- MnIrPtAl (F-43m): WC net magnetization 1.11 μB/atom
- cubic perovskite CsVF3: HSE06 net magnetization 0.00 μB/atom
- orthorhombic LaCo3Pd2 (Cmmm): PBEsol net magnetization 0.77 μB/atom
- CdI2-type VTe2, biaxially strained by -3% in the (0001) plane: MS0 net magnetization 0.48 μB/atom
- B19 TiAu (Pmma): r2SCAN+rVV10 net magnetization 0.56 μB/atom
- CuPbF6 (R-3): LDA net magnetization 0.12 μB/atom
- MoMn2Al (Fm-3m), -3% biaxial strain in the (001) plane: PBEsol+SOC net magnetization 0.27 μB/atom
- LaTi2GaC (P4/mmm): PBEsol net magnetization 0.08 μB/atom